LAK on r²SCAN geometries run on a-InGaZnO₄ (cooling rate 270 K/ps), O atom (bonded to 1 In, 1 Ga and 1 Zn; 2.69 Å from the defect) at an O vacancy holding one H (charge -1; as H on metal; the missing O was bonded to 1 In, 1 Ga and 2 Zn; nearest metals Ga at 1.9 Å, Zn at 2.1 Å, In at 2.3 Å, Ga at 2.4 Å and Zn at 2.5 Å) (remark: such values missed their lab check; a learned potential made the glass; metals trap two of the electrons, and in HSE06 such forms are almost never as stable as charge +1) finished: oxygen-17 quadrupolar coupling C_Q = 4.82 MHz